Calculations on ZnEt2 adsorbed on Ge(111), with one Cl on each top Ge atom (coverage 0.80 × 10¹⁴ cm⁻², molecular state) with rev-vdW-DF2//r²SCAN+rVV10 (remark: not checked against measurements; at best metastable, as a reacted form is lower in r2SCAN+rVV10) yield an E_slab+ads − E_slab − E_ads,free of -0.34 eV.
Calculations on hexafluorobutadiene adsorbed on hydroxylated β-Ga2O3(010), with 5.8 terminal OH and 5.8 bridging OH per nm² (coverage 0.73 × 10¹⁴ cm⁻², molecular state) with HSE06-D3//r²SCAN+rVV10 (remark: not checked against measurements) yield an E_slab+ads − E_slab − E_ads,free of -0.50 eV.
Calculations on Hf(NEtMe)4 adsorbed on GaN(0001), with OH on three in four of the top Ga atoms and H2O on the rest (coverage 0.95 per nm², intact) with ωB97M-V//r²SCAN+rVV10 (remark: not checked against measurements; the slab has an unscreened polarization field; the surface is metastable, as it has a lower form) yield an E_slab+ads − E_slab − E_ads,free of -0.98 eV.
Calculations on Ru(C2H5)Cp(CO)2 adsorbed on Ru(10-15) precovered with 8.9 O per nm² (1.69 nm² cell) with RPBE//rev-vdW-DF2 (remark: the same calculation in rev-vdW-DF2 missed its lab check on clean surfaces; the layer rearranges into a higher form than its reference, and a lower one may exist; the layer has a lower arrangement that the search missed; the search may have missed a lower arrangement of the layer) yield a chemisorption or physisorption energy (negative if bound) of -0.10 eV.
With rev-vdW-DF2, we obtain for cyclo[C(CH3)(SiI3)CHCHCHCH] in the adsorbed state on the (210) facet of HfSi terminated by silicon (Miller indices for b < c < a) (remark: this method missed its lab check; an adsorbate has partly split; some starts fell apart, so it may be short-lived) a chemisorption or physisorption energy (negative if bound) of -2.51 eV and a ΔE_form (ref. CH4(g), SiH4(g), HI(g), H2(g)) of 1.88 eV.
Calculations on SiH3CH3 adsorbed on Si-terminated hexagonal MoSi2(10-11) with rev-vdW-DF2 (remark: this method missed its lab check) yield a chemisorption or physisorption energy (negative if bound) of -0.33 eV and a formation energy relative to CH4(g), SiH4(g) and H2(g) of -0.09 eV.
With rev-vdW-DF2, we obtain for Si2H6 adsorbed on Si-terminated NiSi2(111) precovered with 9.5 Cl per nm² (1.15 nm² cell) (remark: this method missed its lab check on clean surfaces; the surface itself rearranges) a chemisorption or physisorption energy (negative if bound) of -0.27 eV and an adsorption energy difference from the bare surface (positive if weaker) of 0.09 eV.
With rev-vdW-DF2, we obtain for hexafluorobutadiene adsorbed on the clean tantalum (110) surface (coverage 0.81 × 10¹⁴ cm⁻², molecular state) (remark: the same calculation in r2SCAN+rVV10 missed its lab check; at best metastable, as a reacted form is lower in r2SCAN+rVV10) an E_slab+ads − E_slab − E_ads,free of -0.38 eV.
Calculations on SiH3Cl on CoSi(100) with mixed Co/Si termination and an iPr-dad precoverage of 0.6 per nm² (1.56 nm² cell, iPr-dad: 1,4-diisopropyl-1,4-diazabutadiene) with RPBE//rev-vdW-DF2 (remark: the same calculation in rev-vdW-DF2 missed its lab check on clean surfaces; it may split as it lands) yield a chemisorption or physisorption energy (negative if bound) of -0.76 eV.
With r²SCAN+rVV10//rev-vdW-DF2, we obtain for CH3 on I-precovered (7.3 nm⁻²) Al-terminated γ-TiAl(110) (in-plane cell area 1.37 nm²) (remark: the same calculation in rev-vdW-DF2 missed its lab check on clean surfaces; the surface itself rearranges; the layer rearranges into a lower form than its reference; the layer has a lower arrangement that the search missed; the search may have missed a lower arrangement of the layer; may include a further rebuilding of the surface; the slab's lower magnetic state isn't used) a chemisorption or physisorption energy (negative if bound) of -1.27 eV.
With rev-vdW-DF2, we obtain for CH3CH(CH3)NH2 on Al/Cu-terminated θ-CuAl2(101) (remark: this method missed its lab check) a chemisorption or physisorption energy (negative if bound) of -1.18 eV and a formation energy relative to CH4(g), NH3(g) and H2(g) of 0.90 eV.
With HSE06-D3//r²SCAN+rVV10, we obtain for Si2H6 adsorbed on bare hexagonal La2O3(0001) (coverage 0.83 per nm², intact) (remark: not checked against measurements; at best metastable, as a reacted form is lower in r2SCAN+rVV10) an E_slab+ads − E_slab − E_ads,free of -1.07 eV.